DFT results

Task: estimate the r2SCAN result for PtRh5Ta6 (Immm).
Answer: PDOS(E_F) of tantalum 5d orbitals per eV per atom of Ta 0.84, PDOS(E_F) of rhodium 4d orbitals per eV per atom of Rh 0.34 and PDOS(E_F) of platinum 5d orbitals per eV per atom of Pt 0.19